{"formula": "HfVSi", "sg": "P4/nmm", "case": "(001) surface", "xc": "DFT-r2SCAN", "surface energy [J/m²]": 2.4}
{"formula": "(110) Tl4SeI2 surface", "sg": "Pbam", "xc": "r2SCAN+rVV10", "surface energy [J/m²]": 0.2}
{"formula": "La2ZnSb4", "sg": "P-4m2", "case": "(101) surface", "xc": "r2SCAN+rVV10", "surface energy [J/m²]": 0.9}
{"formula": "(311) AgBi5S8 surface", "sg": "F-43m", "xc": "DFT-r2SCAN", "surface energy [J/m²]": 0.3}